Calculated properties

Calculations on Ga2MnS2Se2 (P1, No. 1) with PET-OMat-S (machine-learned potential) yield a shear modulus (Hill average) of 20.31 GPa, a Young's modulus (Hill average) of 51.40 GPa, a Poisson's ratio (Hill average) of 0.265, a longitudinal speed of sound in a polycrystal of 3.933 km/s, a transverse speed of sound in a polycrystal of 2.223 km/s and an elastic Debye temperature of 255.1 K.